CaBaGeS₄ [P2₁/m], neutral Ca vacancy defect, supercell size: 56 atoms, reference: pure elements
functional: DFT (PBEsol)
formation energy: 6.64 eV

ordered ZnSiP₀.₅As₁.₅ [C2], S incorporated on the P sublattice, 1 out of 4
functional: r2SCAN meta-GGA
calculated widest gap near the Fermi level: 1.161 eV
calculated gap between filled and empty levels: 0.000 eV

SnIrCa [P4/nmm]
functional: DFT (PBEsol)
elastic constant C33: 107.6 GPa
elastic constant C44: 21.18 GPa
Poisson's ratio (Hill average): 0.283
longitudinal speed of sound in a polycrystal: 3.747 km/s
transverse speed of sound in a polycrystal: 2.061 km/s
elastic Debye temperature: 242.1 K

NaSi₃Ge₃ [Cmc2₁]
functional: HSE03
density of states within about 0.4 eV of the Fermi level: 0.221 states/eV per atom

CV₂ [Pbcn], (001) facet, 7.5-Å-thick slab
functional: TASK
work function: 2.61 eV

BaLi₂SiTe₄ [I4̄2m], (100) facet, 7.5-Å-thick slab
functional: DFT-LDA
remark: doubtful: it includes the strain energy of another functional's geometry
surface energy: 0.40 J/m²

ZnTi [P4/mmm], (101) facet, 13.5-Å-thick slab
functional: HSE06 hybrid DFT
remark: doubtful: it includes the strain energy of another functional's geometry
surface energy: 1.99 J/m²

Al₂TiBr₈ [C2/c], Hg incorporated on the Al sublattice, 1 out of 8
functional: r2SCAN meta-GGA
net spin moment of the cell: 7 μB
largest spin moment on one atom: 1.673 μB

Ni₂PdPt₃Fe₆ [P4/mmm]
functional: DFT (PBEsol)
elastic constant C13: 160.3 GPa
elastic constant C33: 322.8 GPa
elastic constant C44: 131.7 GPa
largest spin moment on one atom: 2.877 μB
Poisson's ratio (Hill average): 0.288

ScYTe₄ [C2/c]
functional: optPBE-vdW
remark: doubtful: it includes the strain energy of another functional's geometry
formation energy: -1.10 eV per atom

HfZr3C2S2 [P3m1], Se substituting for S (next to 3 Hf and 3 Zr), 1 in 8
functional: SevenNet-0 (machine-learned potential)
substitution energy: 0.69 eV

Sc₅As₄Se [I4/m], (110) facet, 18.1-Å-thick slab
functional: r2SCAN meta-GGA
calculated band gap: 0.00 eV

ZnHf₃O [Cmcm]
functional: vdW-DF-C09
density of states within about 0.2 eV of the Fermi level: 0.608 states/eV per atom

Ga₆AuCa [P4/mmm]
functional: HISS
density of states within about 0.4 eV of the Fermi level: 0.232 states/eV per atom

ordered CdSe₀.₅Te₀.₅ [Pmc2₁]
functional: DFT (PBEsol)
calculated smallest direct gap: 0.490 eV

PdSr₃P₄ [Immm], (100) facet, 11.5-Å-thick slab
functional: HSE06 hybrid DFT
remark: doubtful: it includes the strain energy of another functional's geometry
surface energy: 1.05 J/m²

HgCsFCl₂ [P2₁/m]
functional: SevenNet-l3i5 (machine-learned potential)
bulk modulus: 9 GPa

TiCo4Pt [F-43m], Rh substituting for Co, 1 in 16
functional: r2SCAN meta-GGA
remark: doubtful
density of states within about 0.4 eV of the Fermi level: 0.974 states/eV per atom
spin polarisation near the Fermi level: -56.35 %
net spin moment of the cell: 24.67 μB
largest spin moment on one atom: 1.910 μB

GaCrTaC [P3̄m1], Si incorporated on the C sublattice (next to 6 Cr), 1 out of 8
functional: DFT (PBEsol)
substitution energy: 1.87 eV

Ta4Pt [I4/m], neutral Pt vacancy, 25-atom cell
functional: DFT (PBEsol)
density of states within about 0.4 eV of the Fermi level: 0.814 states/eV per atom

TaZrHfS₆ [P312], isolated sheet, number of layers: 1
functional: r²SCAN+SOC
work function: 5.28 eV

CuAu [R3̄m]
functional: DFT (PBEsol)
density of states within about 0.4 eV of the Fermi level: 0.311 states/eV per atom

Ga₃Ba [P6₃/mmc], (101̄1) facet, 7.3-Å-thick slab
functional: HSE06 hybrid DFT
work function: 3.32 eV

ordered Ba₀.₇₅Sr₀.₂₅Se₀.₇₅Te₀.₂₅ [Immm]
functional: DFT (PBEsol)
remark: doubtful
mean electron effective mass: 0.37 electron masses

cadmium metagermanate (CdGeO₃) [C2/c], (001) facet, 10.5-Å-thick slab
functional: N12-SX
ionization potential: 7.43 eV

Ta₂S, Cl incorporated on the S sublattice in a sheet, 1 out of 8
functional: DFT (PBEsol)
remark: doubtful
work function: 4.49 eV

ordered IrBiTe₀.₅S₀.₅ [P2₁]
functional: PET-OMAD-S (machine-learned potential)
bulk modulus: 127 GPa

AlW₂Ge₃ [Amm2]
functional: PET-OMAD-S (machine-learned potential)
bulk modulus: 179 GPa

Ca2CoPt3Si4 [P-4m2], neutral Si vacancy (site 2 of 3), 30-atom cell, from the pure elements
functional: r²SCAN+rVV10
remark: doubtful: it includes the strain energy of another functional's geometry
formation energy: 1.41 eV

Al₃Ni₂Rh [P4/mmm]
functional: DFT (PBEsol)
remark: without LO-TO splitting
highest zone-center phonon frequency: 377 cm⁻¹

AlAgZr [P6̄m2], (112̄0) facet, 11.2-Å-thick slab
functional: HSE06 hybrid DFT
remark: doubtful: it includes the strain energy of another functional's geometry
surface energy: 1.70 J/m²

Ni₃Ba₂NaO₆ [Fmmm], neutral Ba vacancy defect (10-fold site), 24 atoms/cell
functional: HISS
remark: doubtful
calculated widest gap near the Fermi level: 2.849 eV